hexagonal PbBi2S4 [P-6, No. 174] by r2SCAN+rVV10 → magnetic moment per atom 0.00 μB per atom
monoclinic Sr3Sn2Se5 [C2, No. 5] by HSE06 hybrid DFT → calculated minimum direct band gap 2.00 eV, calculated energy gap including spin-orbit interaction 1.85 eV
In2AsSe [P4/mmm] by r2SCAN meta-GGA → lowest energy change on exchanging the positions of two dissimilar atoms 1.93 eV
Li2CaRh2Ga2 [R-3m], (0001) surface, slab: large by RPBE (remark: relaxed again to a volume 8% larger than its try's) → E_ads(H) from RPBE -0.15 eV, E_ads of CH3 (RPBE) 1.20 eV, E_ads(H) − E_ads(CH3) (RPBE) -1.34 eV
cubic Er2OsPd [Fm-3m, No. 225], neutral Va_Os by r2SCAN meta-GGA (remark: 4f moments left out) → ΔM_tot per vacancy 0.00 μ_B
ternary skutterudite Rh2Ge3Se3 [R-3, No. 148], (0001)-oriented surface by r2SCAN meta-GGA → surface formation energy 0.91 J/m2
rhombohedral ordered Cd0.5Zn0.5SnO3 [R3, No. 146] by r2SCAN meta-GGA → magnetic moment per atom 0.00 μB per atom
cubic Zr2CN [Fd-3m, No. 227] by r2SCAN meta-GGA → B0 248 GPa
CoGa2 [P4/mmm] by r2SCAN meta-GGA → lowest plasma frequency ωp along any direction 4.83 eV, intraband plasma frequency maximised over crystal directions 6.37 eV, ωp (E ∥ a) 6.37 eV, b-axis plasma energy ħω_p 6.37 eV, Drude plasma frequency for E ∥ c 4.83 eV, r.m.s. velocity on the Fermi surface 6.10 10⁵ m/s
rhombohedral Ba2Be2HfO6 [R-3m, No. 166], (0001)-oriented surface by the study of adsorption in HSE06 (starting from r2SCAN's structures) → fluorine adsorption energy calculated with the HSE06 hybrid functional 1.25 eV
tetragonal In2Zr9N9 [I4/mmm, No. 139], NM calculation by r2SCAN meta-GGA → V/N 14.0 Å³ per atom
MoSi2-type Zr2Pd [I4/mmm], interstitial H by r2SCAN meta-GGA → Eb of one added H atom 0.74 eV, change in cell volume induced by one extra hydrogen atom 3.1 Å3, total magnetic moment of the cell with one extra H atom relative to the pristine cell 0.00 μ_B
rhombohedral Ba4HfO6 [R-3c, No. 167] by r2SCAN meta-GGA → V/N 18.3 Å³ per atom
orthorhombic Li2CdSnS4 [C2221, No. 20] by r2SCAN+rVV10 → volumetric mass density 3.29 g cm⁻³, ΔE vs. competing phases 41 meV atom⁻¹, cohesive energy 3.51 eV per atom
tetragonal Tl4Sr8PdNb11O39F [P4, No. 75] by r2SCANh → formation energy from the elements -2.83 eV per atom
rhombohedral Rh3RuO6 [R3, No. 146] by r2SCAN meta-GGA → B0 251 GPa